{"formula": "TaVO5", "sg": "Pnma", "case": "Pb_{V}, 1 in 4", "xc": "hybrid DFT (HSE06)", "lattice constant a [Å]": 12.02, "lattice constant b [Å]": 5.567, "lattice constant c [Å]": 7.009, "mean distance from the doped site to its 4 nearest neighbours [Å]": 2.004, "change in volume per atom [%]": 2.444}
{"formula": "RbAgO2", "sg": "Pmmm", "case": "N_{O}, 1 in 16", "xc": "DFT (r2SCAN)", "net spin moment of the cell [μB]": 1, "largest spin moment on one atom [μB]": 0.812}
{"formula": "β-PbO2", "sg": "P42/mnm", "case": "(100) surface, 12.5 Å film", "xc": "LDA (VWN)", "remark": "doubtful: it includes the strain energy of another functional's geometry", "surface energy [J/m2]": 1.1}
{"formula": "YCuSTe", "sg": "P21/c", "xc": "vdW-DF3-opt1", "volume [Å³/atom]": 21}
{"formula": "In3Ga2As2Sb3", "sg": "R3m", "xc": "PET-OMat-S (machine-learned potential)", "volume [Å³/atom]": 31}
{"formula": "MnCo4Al5", "sg": "P4/mmm", "case": "(110) surface, 8.0 Å film", "xc": "MACE-MPA-0 (machine-learned potential)", "surface energy [J/m2]": 2.0}
{"formula": "Sn2Ge3STe4", "sg": "Cm", "xc": "MVS", "onset of strong absorption (10 per μm) [eV]": 0.927, "reflectance at 589 nm [%]": 60.77, "refractive index at 589 nm": 4.744, "extinction coefficient at 589 nm": 3.922, "refractive index at 193 nm": 1.374, "extinction coefficient at 193 nm": 2.090}
{"formula": "TiPd8", "sg": "I4/mmm", "xc": "DFT (PBEsol)", "remark": "without LO-TO splitting", "top optical phonon [cm-1]": 217}
{"formula": "Pt3Ag", "sg": "R-3m", "case": "(11-20) surface plane, 6.9 Å film", "xc": "EAM (force field)", "surface energy [J/m2]": 2.1}
{"formula": "V2Co", "sg": "I4/mcm", "xc": "SOGGA11", "volume [Å³/atom]": 13}
{"formula": "Mg4HfZrPb2", "sg": "P4/mmm", "xc": "hybrid DFT (HSE06)", "theoretical band gap [eV]": 0.0}
{"formula": "Ge2SbSe3", "sg": "P-1", "case": "neutral V_{Ge} (3-fold site), 36-atom cell, from the pure elements", "xc": "PET-OMat-S (machine-learned potential)", "remark": "doubtful: it includes the strain energy of another functional's geometry", "defect formation energy [eV]": 0.9}
{"formula": "Sc2Mn3Al", "sg": "R-3m", "case": "Lu_{Sc}, 1 in 8", "xc": "MS-PBEl", "remark": "doubtful: it includes the strain energy of another functional's geometry", "substitution energy [eV]": 0.3}
{"formula": "Cu2AlGaSe2Te2", "sg": "C2", "xc": "hybrid DFT (HSE06)", "density [g/cm³]": 5.252, "mean distance to the nearest neighbour [Å]": 2.494, "lattice constant a [Å]": 8.337, "lattice constant b [Å]": 11.58, "lattice constant c [Å]": 5.877, "β of the conventional cell [°]": 134.8}
{"formula": "CaIrGa3", "sg": "I4mm", "case": "(100) surface plane, 8.4 Å film", "xc": "hybrid DFT (HSE06)", "theoretical band gap [eV]": 0.0}
{"formula": "WPd9Zn2", "sg": "P4/mmm", "xc": "vdW-DF-cx", "remark": "doubtful: it includes the strain energy of another functional's geometry", "energy of formation [eV/atom]": -0.3}